Compound	Symmetry	Theory	Result
cerium niobium rhenium nitride (Ce2NbReN6)	P21/c, No. 14	r2SCAN	unsigned quadrupole coupling constant (QCC) of Re 373 MHz; highest zero-field quadrupole resonance frequency of the Re nuclei 112 MHz
NaGdTeS	R3m	r2SCAN+rVV10	unsigned quadrupole coupling constant (QCC) of S 1.56 MHz; highest zero-field quadrupole resonance frequency of the S nuclei 0.782 MHz
La5As2O10Br	C2/m, No. 12	r2SCAN	unsigned quadrupole coupling constant (QCC) of Br 57.9 MHz; highest zero-field quadrupole resonance frequency of the Br nuclei 31.4 MHz
BiSbSe3	Pnma, No. 62	r2SCAN+rVV10	unsigned quadrupole coupling constant (QCC) of Sb 192 MHz; highest zero-field quadrupole resonance frequency of the Sb nuclei 57.4 MHz